Formula	Symmetry	System	Theory	Frequency at 50% cumulative lattice thermal conductivity for 100 nm grains [cm⁻¹]	Frequency at 90% cumulative lattice thermal conductivity for 100 nm grains [cm⁻¹]
monazite-type CaSO4	P21/c	at 600 K	r2SCAN meta-GGA	74	423
ZnNiFe4O8	R3m	at 600 K	r2SCAN+U	90	291
ZnSiTeO6	P-31c	for T = 600 K	r2SCAN meta-GGA	97	409
K3DySi2O7	P6_3/mcm	for T = 300 K	r2SCAN meta-GGA	55	325
Sn2S3	P2_1/m	for T = 300 K	r2SCAN+rVV10	46	136
YBiSe3	R3m	for T = 600 K	r2SCAN+rVV10	42	92
Ca6HfS8	Fm-3m	for T = 600 K	r2SCAN meta-GGA	89	202
AgBi5Te8	F-43m	at 300 K	r2SCAN+rVV10	16	74
Li2CeP2	P-3m1	at 600 K	r2SCAN meta-GGA	82	211
La2AgGaSe5	Cmc2_1	for T = 300 K	r2SCAN+rVV10	38	140
PdSnS	P2_13	for T = 600 K	r2SCAN meta-GGA	57	104
Sr3MnAs3	Pnma	for T = 300 K	r2SCAN+rVV10	50	104